Formula, Space group, System, Theory, Result
Ge3Si4C3, Cm, at 12 GPa, PET-OMAD-S (machine-learned potential), volume 13.0 Å³ per atom
CdHgSeTe, "Pmm2, No. 25", +2% biaxial strain parallel to (010), Stillinger-Weber (force field), "energy relative to the unstrained cell 6.088 meV/atom; mean in-plane stress, positive in tension 1.549 GPa"
intermetallic CaPd6Bi, "Amm2, No. 38", -, SevenNet-l3i5 (machine-learned potential), transverse speed of sound in a polycrystal 1.905 km/s; elastic Debye temperature 245.2 K
GaAl2PAs2, "Imm2, No. 44", -1% biaxial strain parallel to (100), r2SCAN, calculated band gap 1.72 eV